Simulation summary

According to r²SCAN, trigonal Ge1 Hf1 O9 Sr3 Ti1 (space group P3m1) has an enthalpy of formation of -3.2 eV per atom.
According to r²SCAN, C-type AlP3O9 (space group Cc) has an enthalpy of formation of -2.5 eV per atom.
At the HSE level, delafossite CuGaO2 shows an enthalpy of formation of -1.4 eV per atom.
According to r²SCAN, rhombohedral In1 N2 Pa1 (space group R3m) has an enthalpy of formation of -1.0 eV per atom.
According to r²SCAN+rVV10, triclinic Nb2 Se9 (space group P-1) has an enthalpy of formation of -0.6 eV per atom.
According to r²SCAN+rVV10, orthorhombic Ag1 Na1 Sn1 Te2 (space group Pnma) has an enthalpy of formation of -0.5 eV per atom.
At the r²SCAN level, cubic In4 Pd25 V3 (space group Fm-3m) shows an enthalpy of formation of -0.3 eV per atom.
According to r²SCAN, Na2CaMg(PO4)2 (space group P21/c) has an enthalpy of formation of -2.8 eV per atom.
According to r²SCAN+rVV10, cubic Cs1 Si1 (space group P-43n) has an enthalpy of formation of -0.2 eV per atom.
At the GGA-PBEsol level, Ta4Nb2PdTe (space group Cmcm) shows an enthalpy of formation of -0.1 eV per atom.
At the r²SCAN level, trigonal In3 N10 Zr9 (space group P-3m1) shows an enthalpy of formation of -1.6 eV per atom.
At the r²SCAN+U level, tetragonal Ca3 O4 V1 (space group I4/mmm) shows an enthalpy of formation of -3.0 eV per atom.
At the r²SCAN level, triclinic Ag16 Cu8 O32 P7 Sb1 (space group P1) shows an enthalpy of formation of -1.2 eV per atom.
At the r²SCAN level, trigonal Mo10 Nb4 P7 S14 (space group P321) shows an enthalpy of formation of -0.9 eV per atom.
According to GGA-PBEsol, trigonal C12 F9 Hf8 Zr8 (space group P-3m1) has an enthalpy of formation of -1.8 eV per atom.
According to r²SCAN, monoclinic Cd1 Cu8 Mg7 P8 (space group Pm) has an enthalpy of formation of -0.4 eV per atom.
At the r²SCAN level, tetragonal Ba2 In4 O3 Sc6 Y2 (space group I4/mmm) shows an enthalpy of formation of -1.4 eV per atom.
According to r²SCAN, Cd14TiTe16 (space group P-42m) has an enthalpy of formation of -0.6 eV per atom.
According to r²SCAN, orthorhombic Ge4 Hf1 O10 (space group Pbcn) has an enthalpy of formation of -2.2 eV per atom.
At the r²SCAN level, orthorhombic B4 C8 Cr1 Ti3 V8 (space group Amm2) shows an enthalpy of formation of -0.7 eV per atom.
At the GGA-PBEsol level, trigonal C54 Nb26 Ta1 V26 Y1 (space group P-3m1) shows an enthalpy of formation of -0.5 eV per atom.
According to r²SCAN+rVV10, hexagonal K1 S1 Se1 Ta1 (space group P63mc) has an enthalpy of formation of -1.2 eV per atom.
According to r²SCAN, orthorhombic Ag1 Au1 Rh2 Ti3 (space group Cmmm) has an enthalpy of formation of -0.5 eV per atom.
At the LDA level, trigonal Ir1 Ni1 Pt1 (space group P-3m1) shows an enthalpy of formation of 0.0 eV per atom.